{"compound": "cleavage of the Si–Si bond in the Si cluster model Si(SiH3)(OH)2-SiH3 by HF in water", "system": "4 extra explicit H2O, [etchant] = 1 M, associative alternative to the lowest pathway found", "method": "ωB97M-V/SMD//B3LYP-D4", "remark": "this method missed its lab check", "free energy of activation ΔG_act (25 °C, max. rise from reactants or any prior minimum) [kJ mol⁻¹]": 70.2}
{"compound": "aqueous acid attack by H3O⁺ on cluster-modeled ZrO2 (Zr(OH)3-OZr(OH)3) with hydrolytic Zr-O bond rupture", "system": "6 more waters included explicitly, 1 mol dm⁻³ etchant, proceeds by hydrolysis", "method": "ωB97M-V/C-PCM//B3LYP-D4", "remark": "this method missed its lab check; the metal has fewer neighbors than in many solids, so may react far more easily than its film; the metal may hold too few waters; ωB97M-V's barriers on metals are below measured ones; forms with a further bridge, which can be much lower, were left out", "free energy of activation ΔG_act (25 °C, max. rise from reactants or any prior minimum) [kJ mol⁻¹]": 71.5, "base-10 logarithm of the per-bond Eyring rate in s⁻¹ at 25 °C and an etchant concentration of 1 mol L⁻¹": 0.3}